Computed values

r²SCAN predicts that Mn substituting for V in VTa4NbC6 [P3m1] (1 in 4) has an energy of substitution of 1.65 eV.
HSE06 gives In substituting for Mg (4-fold site) in Mg9Si5 [P63/m] (1 in 18) an energy of substitution of 0.94 eV.
LDA predicts that Si substituting for C (site 2 of 2) in HfTi7C2N2 [Pmm2] (1 in 8) (remark: doubtful: it includes the strain energy of another functional's geometry) has an energy of substitution of 2.82 eV.
r²SCAN+SOC gives a selenium-on-tellurium substitution (Se_Te) (site 1 of 3) in monoclinic Sc₄SiTe₃ [P2/c] (1 in 12) (remark: doubtful: it includes the strain energy of another functional's geometry) an energy of substitution of -0.97 eV.
PET-OMat-S (machine-learned potential) gives an indium-on-tin substitution (In_Sn) (next to 2 Ge and 2 Sn) in orthorhombic Sn₃SiGe₄ [Pmm2] (1 in 12) an energy of substitution of 0.07 eV.
LDA predicts that a tin-on-antimony substitution (Sn_Sb) in double perovskite Ba₂YSbO₆ [Fm-3m] (1 in 4) (remark: doubtful: it includes the strain energy of another functional's geometry) has an energy of substitution of 1.44 eV.
r²SCAN gives a phosphorus-on-sulfur substitution (P_S) in trigonal Pd₂InS₃ [P-3m1] (1 in 18) an energy of substitution of 0.30 eV.
HSE06 gives a sulfur-on-oxygen substitution (S_O) in rhombohedral HfZr₃O [R-3m] (1 in 7) (remark: doubtful: it includes the strain energy of another functional's geometry) an energy of substitution of 2.24 eV.
HSE06 gives a tin-on-phosphorus substitution (Sn_P) (next to 4 In) in tetragonal In₂Al₃P₅ [I-4m2] (1 in 25) (remark: doubtful: it includes the strain energy of another functional's geometry) an energy of substitution of 2.58 eV.
PBEsol predicts that a cadmium-on-indium substitution (Cd_In) (site 2 of 3) in orthorhombic Ba₂AgZn₃In₄ [C222] (1 in 12) has an energy of substitution of 0.24 eV.
r²SCAN+rVV10 predicts that a silicon-on-copper substitution (Si_Cu) (next to 4 Al and 4 Cu) in β1-Cu₃Al [Fm-3m] (1 in 24) has an energy of substitution of 0.80 eV.
MACE-MPA-0 (machine-learned potential) gives As substituting for Te (next to 5 Pb and 1 Sn) in Pb3Sn2HgTe6 [Pm] (1 in 12) an energy of substitution of 0.99 eV.
PET-OMAD-S (machine-learned potential) predicts that a magnesium-on-aluminum substitution (Mg_Al) (site 1 of 3) in monoclinic GaAl₅As₄Sb₂ [P2] (1 in 10) has an energy of substitution of 0.33 eV.
TM predicts that a germanium-on-bismuth substitution (Ge_Bi) in monoclinic CaBiS₂Cl [C2/m] (1 in 6) (remark: doubtful: it includes the strain energy of another functional's geometry) has an energy of substitution of 1.22 eV.
MACE-MPA-0 (machine-learned potential) gives an osmium-on-ruthenium substitution (Os_Ru) in orthorhombic MgRuIn₂ [Cmcm] (1 in 6) an energy of substitution of 0.84 eV.
r²SCAN predicts that an oxygen-on-nitrogen substitution (O_N) (site 4 of 5) in triclinic Ti₆Cr₂C₃N₅ [P1] (1 in 10) has an energy of substitution of -1.75 eV.